Computed values

Crystal & Case & Functional & Remark & Initial-state O 1s binding-energy shift (relative to its element's mean in the defect-free film) [eV] & Initial-state O 1s binding-energy shift (relative to the same atom without the defect) [eV] \\
\hline
a-InGaZnO (In:Ga:Zn = 2:2:1) & O atom (bonded to 1 In and 2 Ga; 2.33 Å from the defect) at interstitial H (charge +1; as a hydroxyl; nearest metals Ga at 2.5 Å, In at 2.7 Å, Ga at 2.8 Å, Zn at 2.8 Å and In at 2.9 Å) & r²SCAN & not checked against measurements; a learned potential made the glass; without the cell's charged background, about 0.2 eV higher per unit of positive charge; with the core hole its sign may differ & -0.27 & 0.10 \\
amorphous ternary oxide containing indium and zinc in a mole ratio of 1 to 3 & O atom (bonded to 1 In and 3 Zn; 3.42 Å from the defect) at an O vacancy holding one H (charge +1; as H on metal; the missing O was bonded to 1 In and 3 Zn; nearest metals Zn at 2.0 Å, Zn at 2.0 Å, In at 2.4 Å, Zn at 2.4 Å and Zn at 3.2 Å) & r²SCAN & not checked against measurements; a learned potential made the glass; without the cell's charged background, about 0.2 eV higher per unit of positive charge; with the core hole its sign may differ & 0.09 & 0.05 \\
a-InGaZnO (In:Ga:Zn = 2:1:2) & O atom (bonded to 2 In, 1 Ga and 1 Zn; 3.47 Å from the defect) at an O vacancy holding one H (charge -1; as H on metal; the missing O was bonded to 2 In and 2 Zn; nearest metals In at 2.2 Å, In at 2.2 Å, Zn at 2.5 Å, Zn at 2.9 Å and Zn at 3.0 Å) & r²SCAN & not checked against measurements; a learned potential made the glass; it may ionize in a larger cell; metals trap two of the electrons, and in HSE06 such forms are almost never as stable as charge +1; includes a lasting rearrangement of the glass; without the cell's charged background, about 0.2 eV higher per unit of positive charge; with the core hole its sign may differ & 0.71 & 0.35 \\
amorphous InGaZnO4 of low density (5.24 g/cm³) & O atom (bonded to 2 Ga and 1 Zn; 3.30 Å from the defect) at interstitial H (charge -1; as H on metal; nearest metals Zn at 1.6 Å, In at 2.0 Å, Ga at 2.9 Å, Ga at 3.1 Å and In at 3.3 Å) & r²SCAN & not checked against measurements; a learned potential made the glass; usually not the lowest form at this charge; without the cell's charged background, about 0.2 eV higher per unit of positive charge; with the core hole its sign may differ & 0.05 & 0.03 \\
a-InGaZnO (In:Ga:Zn = 1:3:2) & O atom (bonded to 2 Ga and 2 Zn; to 2 Ga and 1 Zn without the defect; 3.04 Å from the defect) at an O vacancy (charge 0; the missing O was bonded to 1 In and 2 Ga; nearest metals Ga at 1.5 Å, Ga at 1.6 Å, In at 2.7 Å, Zn at 3.3 Å and In at 3.5 Å) & r²SCAN & not checked against measurements; a learned potential made the glass; with the core hole its sign may differ & -0.14 & -0.25 \\
a-InGaZnO (In:Ga:Zn = 2:1:1) & O atom (bonded to 3 In and 1 Zn; 3.62 Å from the defect) at interstitial H (charge -1; as H on metal; nearest metals Ga at 1.6 Å, Zn at 2.4 Å, In at 2.7 Å, In at 3.3 Å and In at 3.3 Å) & r²SCAN & not checked against measurements; a learned potential made the glass; usually not the lowest form at this charge; without the cell's charged background, about 0.2 eV higher per unit of positive charge; with the core hole its sign may differ & -0.18 & -0.20 \\
amorphous ternary oxide containing indium and gallium in a mole ratio of 2 to 1 & O atom (bonded to 2 In and 2 Ga; to 1 In and 2 Ga without the defect; 3.48 Å from the defect) at interstitial H (charge -1; as a hydroxyl; nearest metals Ga at 2.3 Å, In at 2.6 Å, Ga at 2.7 Å, In at 3.0 Å and Ga at 3.5 Å) & r²SCAN & not checked against measurements; a learned potential made the glass; it may ionize in a larger cell; metals trap two of the electrons, and in HSE06 such forms are almost never as stable as charge +1; includes a lasting rearrangement of the glass; without the cell's charged background, about 0.2 eV higher per unit of positive charge; with the core hole its sign may differ & 0.59 & 0.12 \\
a-InGaZnO (In:Ga:Zn = 2:1:3) & O atom (bonded to 3 In and 1 Zn; to 2 In and 2 Zn without the defect; 3.05 Å from the defect) at interstitial H (charge +1; as a hydroxyl; nearest metals Zn at 2.5 Å, In at 2.7 Å, In at 2.7 Å, In at 2.7 Å and Zn at 2.9 Å) & r²SCAN & not checked against measurements; a learned potential made the glass; includes a lasting rearrangement of the glass; without the cell's charged background, about 0.2 eV higher per unit of positive charge; with the core hole its sign may differ & -0.36 & 0.00 \\
amorphous ternary oxide containing indium and gallium in a mole ratio of 1 to 1 & O atom (bonded to 1 In and 2 Ga; 3.19 Å from the defect) at an O vacancy holding one H (charge -1; as H on metal; the missing O was bonded to 2 In and 1 Ga; nearest metals Ga at 1.7 Å, In at 2.3 Å, In at 2.4 Å, Ga at 3.1 Å and In at 3.2 Å) & r²SCAN & not checked against measurements; a learned potential made the glass; metals trap two of the electrons, and in HSE06 such forms are almost never as stable as charge +1; without the cell's charged background, about 0.2 eV higher per unit of positive charge; with the core hole its sign may differ & 0.07 & 0.01 \\
amorphous In2O3 & O atom (bonded to 4 In; 3.74 Å from the defect) at interstitial H (charge +1; as a hydroxyl; nearest metals In at 2.9 Å, In at 2.9 Å, In at 2.9 Å, In at 3.1 Å and In at 3.1 Å) & r²SCAN & not checked against measurements; a learned potential made the glass; without the cell's charged background, about 0.2 eV higher per unit of positive charge; with the core hole its sign may differ & 0.12 & 0.08 \\
amorphous In-Ga-Zn oxide (In:Ga:Zn = 10:1:1) & O atom (bonded to 3 In; 3.30 Å from the defect) at an O vacancy holding two H (charge 0; as two H on metals; the missing O was bonded to 3 In and 1 Zn; nearest metals In at 2.1 Å, In at 2.2 Å, Zn at 2.3 Å, In at 3.1 Å and In at 3.2 Å) & r²SCAN & not checked against measurements; a learned potential made the glass; with the core hole its sign may differ & -0.46 & -0.38 \\
amorphous ternary oxide containing gallium and zinc in a mole ratio of 1 to 2 & O atom (bonded to 1 Ga and 2 Zn; 3.54 Å from the defect) at interstitial H (charge -1; as a hydroxyl; nearest metals Zn at 2.5 Å, Zn at 2.7 Å, Zn at 2.8 Å, Ga at 2.9 Å and Ga at 3.0 Å) & r²SCAN & not checked against measurements; a learned potential made the glass; it may ionize in a larger cell; metals trap two of the electrons, and in HSE06 such forms are almost never as stable as charge +1; without the cell's charged background, about 0.2 eV higher per unit of positive charge; with the core hole its sign may differ & -0.30 & -0.09 \\
amorphous In-Ga-Zn oxide (In:Ga:Zn = 5:1:3) & O atom (bonded to 1 In and 3 Zn; 3.08 Å from the defect) at an O vacancy (charge +2; the missing O was bonded to 2 In and 2 Zn; nearest metals In at 2.4 Å, Zn at 2.5 Å, Zn at 2.5 Å, In at 2.7 Å and Zn at 3.0 Å) & r²SCAN & not checked against measurements; a learned potential made the glass; without the cell's charged background, about 0.2 eV higher per unit of positive charge; with the core hole its sign may differ & 0.79 & 0.65 \\
a-InGaZnO (In:Ga:Zn = 1:3:6) & O atom (bonded to 1 In, 1 Ga and 1 Zn; 1.61 Å from the defect) at interstitial H (charge +1; as a hydroxyl; nearest metals Ga at 2.4 Å, In at 2.6 Å, In at 2.6 Å, Zn at 2.7 Å and Zn at 2.9 Å) & r²SCAN & not checked against measurements; a learned potential made the glass; without the cell's charged background, about 0.2 eV higher per unit of positive charge; with the core hole its sign may differ & 0.46 & 0.47 \\
amorphous ternary oxide containing gallium and zinc in a mole ratio of 2 to 1 & O atom (bonded to 3 Ga; 2.69 Å from the defect) at an O vacancy holding two H (charge 0; as two H on metals; the missing O was bonded to 3 Ga; nearest metals Ga at 1.9 Å, Ga at 2.0 Å, Ga at 2.4 Å, Ga at 3.3 Å and Ga at 3.4 Å) & r²SCAN & not checked against measurements; a learned potential made the glass; with the core hole its sign may differ & 0.53 & -0.20 \\
amorphous ternary oxide containing indium and zinc in a mole ratio of 1 to 5 & O atom (bonded to 2 In and 1 Zn; 3.44 Å from the defect) at an O vacancy holding one H (charge -1; as H on metal; the missing O was bonded to 3 In; nearest metals In at 2.1 Å, In at 2.1 Å, In at 2.3 Å, In at 3.5 Å and Zn at 3.5 Å) & r²SCAN & not checked against measurements; a learned potential made the glass; it may ionize in a larger cell; metals trap two of the electrons, and in HSE06 such forms are almost never as stable as charge +1; without the cell's charged background, about 0.2 eV higher per unit of positive charge; with the core hole its sign may differ & -0.44 & -0.08 \\
a-InGaZnO (In:Ga:Zn = 4:2:3) & O atom (bonded to 1 In and 2 Zn; to 2 In and 2 Zn without the defect; 2.80 Å from the defect) at an O vacancy holding one H (charge -1; as H on metal; the missing O was bonded to 1 In, 1 Ga and 1 Zn; nearest metals Zn at 1.8 Å, In at 1.8 Å, In at 2.8 Å, In at 2.9 Å and Ga at 3.1 Å) & r²SCAN & not checked against measurements; a learned potential made the glass; metals trap two of the electrons, and in HSE06 such forms are almost never as stable as charge +1; without the cell's charged background, about 0.2 eV higher per unit of positive charge; with the core hole its sign may differ & -0.37 & -0.09 \\
a-InGaZnO (In:Ga:Zn = 1:2:1) & O atom (bonded to 1 In and 2 Ga; 3.94 Å from the defect) at an O vacancy holding two H (charge +2; as one H on metal and a hydroxyl; the missing O was bonded to 1 Ga and 3 Zn; nearest metals Zn at 1.8 Å, Zn at 1.9 Å, Zn at 2.1 Å, Ga at 2.4 Å and In at 3.4 Å) & r²SCAN & not checked against measurements; a learned potential made the glass; without the cell's charged background, about 0.2 eV higher per unit of positive charge; with the core hole its sign may differ & 0.15 & 0.04 \\
amorphous ternary oxide containing indium and zinc in a mole ratio of 1 to 1 & O atom (bonded to 3 In and 1 Zn; to 4 In without the defect; 1.55 Å from the defect) at an O vacancy (charge +2; the missing O was bonded to 3 In and 1 Zn; nearest metals Zn at 2.1 Å, In at 2.2 Å, In at 2.5 Å, In at 2.7 Å and Zn at 3.4 Å) & r²SCAN & not checked against measurements; a learned potential made the glass; without the cell's charged background, about 0.2 eV higher per unit of positive charge; with the core hole its sign may differ & 0.28 & 0.12 \\
amorphous In-Ga-Zn oxide (In:Ga:Zn = 3:1:1) & O atom (neighbours Ga at 1.86 Å (which has 5 O), Ga at 1.90 Å (4 O), In at 2.05 Å (5 O); 2.48 Å from the defect) at an O vacancy holding one H (charge +1; as H on metal; the missing O was bonded to 3 In and 1 Ga; nearest metals Ga at 1.7 Å, In at 2.3 Å, In at 2.6 Å, In at 2.7 Å and In at 3.3 Å) & r²SCAN & not checked against measurements; a learned potential made the glass; without the cell's charged background, about 0.2 eV higher per unit of positive charge; with the core hole its sign may differ & -0.22 & -0.44 \\
amorphous ternary oxide containing gallium and zinc in a mole ratio of 1 to 1 & O atom (bonded to 2 Ga and 2 Zn; 2.92 Å from the defect) at an O vacancy holding one H (charge +1; as H on metal; the missing O was bonded to 1 Ga and 3 Zn; nearest metals Zn at 1.7 Å, Zn at 1.8 Å, Zn at 2.6 Å, Ga at 3.2 Å and Ga at 3.2 Å) & r²SCAN & not checked against measurements; a learned potential made the glass; includes a lasting rearrangement of the glass; without the cell's charged background, about 0.2 eV higher per unit of positive charge; with the core hole its sign may differ & 0.73 & 0.58 \\
amorphous In-Ga-Zn oxide (In:Ga:Zn = 1:1:2) & O atom (bonded to 2 In, 1 Ga and 1 Zn; 3.37 Å from the defect) at interstitial H (charge -1; as a hydroxyl; nearest metals Zn at 2.3 Å, Zn at 2.3 Å, Ga at 2.5 Å, Ga at 2.8 Å and In at 3.0 Å) & r²SCAN & not checked against measurements; a learned potential made the glass; metals trap two of the electrons, and in HSE06 such forms are almost never as stable as charge +1; without the cell's charged background, about 0.2 eV higher per unit of positive charge; with the core hole its sign may differ & 0.14 & -0.23 \\
Ga$_2$O$_3$ in the amorphous state & O atom (bonded to 3 Ga; 3.17 Å from the defect) at interstitial H (charge -1; as a hydroxyl; nearest metals Ga at 2.5 Å, Ga at 2.5 Å, Ga at 2.6 Å, Ga at 2.7 Å and Ga at 2.7 Å) & r²SCAN & not checked against measurements; a learned potential made the glass; metals trap two of the electrons, and in HSE06 such forms are almost never as stable as charge +1; includes a lasting rearrangement of the glass; without the cell's charged background, about 0.2 eV higher per unit of positive charge; with the core hole its sign may differ & 0.38 & -0.32 \\
amorphous In-Ga-Zn oxide (In:Ga:Zn = 5:1:6) & O atom (bonded to 2 In and 2 Zn; 3.52 Å from the defect) at an O vacancy (charge +2; the missing O was bonded to 3 In and 1 Zn; nearest metals In at 2.4 Å, In at 2.5 Å, Zn at 2.7 Å, In at 2.9 Å and Zn at 3.1 Å) & r²SCAN & not checked against measurements; a learned potential made the glass; without the cell's charged background, about 0.2 eV higher per unit of positive charge; with the core hole its sign may differ & 0.38 & 0.05 \\
amorphous ternary oxide containing indium and zinc in a mole ratio of 2 to 1 & O atom (bonded to 2 In and 2 Zn; 2.51 Å from the defect) at an O vacancy holding one H (charge +1; as H on metal; the missing O was bonded to 3 In and 1 Zn; nearest metals Zn at 1.8 Å, In at 2.1 Å, In at 2.3 Å, In at 2.6 Å and In at 3.4 Å) & r²SCAN & not checked against measurements; a learned potential made the glass; without the cell's charged background, about 0.2 eV higher per unit of positive charge; with the core hole its sign may differ & 0.18 & 0.37 \\
amorphous Ga-Zn oxide (Ga:Zn = 1:5) & O atom (bonded to 1 Ga and 3 Zn; 2.85 Å from the defect) at an O vacancy holding two H (charge +2; as one H on metal and a hydroxyl; the missing O was bonded to 2 Ga and 1 Zn; nearest metals Ga at 1.4 Å, Zn at 1.9 Å, Ga at 2.3 Å, Zn at 3.6 Å and Zn at 3.6 Å) & r²SCAN & not checked against measurements; a learned potential made the glass; includes a lasting rearrangement of the glass; without the cell's charged background, about 0.2 eV higher per unit of positive charge; with the core hole its sign may differ & 0.21 & 0.16 \\
amorphous ternary oxide containing gallium and zinc in a mole ratio of 5 to 1 & O atom (bonded to 3 Ga; 2.81 Å from the defect) at interstitial H (charge -1; as H on metal; nearest metals Ga at 1.7 Å, Ga at 2.0 Å, Ga at 2.5 Å, Zn at 2.9 Å and Ga at 3.1 Å) & r²SCAN & not checked against measurements; a learned potential made the glass; usually not the lowest form at this charge; without the cell's charged background, about 0.2 eV higher per unit of positive charge; with the core hole its sign may differ & 0.00 & -0.10 \\
a-InGaZnO (In:Ga:Zn = 4:1:1) & O atom (bonded to 3 In; 2.53 Å from the defect) at interstitial H (charge -1; as H on metal; nearest metals In at 1.9 Å, In at 2.2 Å, In at 2.5 Å, In at 2.6 Å and Zn at 3.2 Å) & r²SCAN & not checked against measurements; a learned potential made the glass; usually not the lowest form at this charge; includes a lasting rearrangement of the glass; without the cell's charged background, about 0.2 eV higher per unit of positive charge; with the core hole its sign may differ & -0.28 & -0.02 \\
amorphous ternary oxide containing indium and gallium in a mole ratio of 1 to 2 & O atom (bonded to 1 In and 2 Ga; 2.88 Å from the defect) at an O vacancy holding one H (charge +1; as H on metal; the missing O was bonded to 2 In and 2 Ga; nearest metals Ga at 1.8 Å, Ga at 2.2 Å, In at 2.3 Å, In at 2.7 Å and Ga at 3.5 Å) & r²SCAN & not checked against measurements; a learned potential made the glass; includes a lasting rearrangement of the glass; without the cell's charged background, about 0.2 eV higher per unit of positive charge; with the core hole its sign may differ & -0.04 & 0.37 \\
amorphous ternary oxide containing indium and gallium in a mole ratio of 3 to 1 & O atom (bonded to 3 In; 3.10 Å from the defect) at an O vacancy holding two H (charge +2; as one H on metal and a hydroxyl; the missing O was bonded to 2 In and 2 Ga; nearest metals Ga at 2.0 Å, In at 2.2 Å, Ga at 2.2 Å, In at 2.7 Å and Ga at 3.4 Å) & r²SCAN & not checked against measurements; a learned potential made the glass; without the cell's charged background, about 0.2 eV higher per unit of positive charge; with the core hole its sign may differ & 0.11 & 0.19 \\